3C-silicon carbide, Cd incorporated on the Si sublattice, charge +1, 3 unpaired electrons, no free-carrier scattering, 1e20 defects/cm³
functional: HSE06 (partly with r2SCAN force constants) + T-matrix and Boltzmann transport
remark: the same calculation in r2SCAN missed its lab check on dopants that give free carriers; the defect's scattering is probably a little low; leaves out scattering by the defect's spin or reorientation; may not be converged in the phonon mesh; from a small supercell, whose images affect the defect strongly
phonon thermal conductivity at 200 K: 249 W m⁻¹ K⁻¹
phonon thermal conductivity at 400 K: 164 W m⁻¹ K⁻¹
phonon thermal conductivity at 600 K: 123 W m⁻¹ K⁻¹